{"formula": "α-cristobalite SiO2(101) with 4.9 F per nm², then modified (O replaced by 2 F: 0.6 per nm²)", "case": "recoil ejection of Si from the surface, kick along the outward normal to the Si atom and not to its ligands, which has 2 Si-O and 2 Si-F bonds to the surface or its ligands and lies 1.00 Å below the highest atom, 1.63 nm² cell at 0 K", "xc": "r²SCAN molecular dynamics", "remark": "not checked against measurements", "outward kinetic energy left to the SiF2 once it has escaped (estimated after a recoil of 20.26 eV) [eV]": 1.87}